DFT results

Calculations on tetragonal Al4 Co1 Pd3 Sr2 in P4̄m2, No. 115 (same cell size and shape as Sr₂CoPd₃Ga₄) with r²SCAN (remark: doubtful: it relaxed to a cell whose proportions differ from the given one's by over 8%) yield a net magnetic moment μ of 0.13 μB per atom.
With AM05, we obtain for rhombohedral Co3 Ni1 in R3̄m, No. 166 a density of states within about 0.2 eV of the Fermi energy of 1.103 states/eV per atom, an average Fermi velocity of 3.020 10⁵ m/s, a spin polarization near the Fermi level of -71.10 % and a maximum local spin moment of 1.595 μB.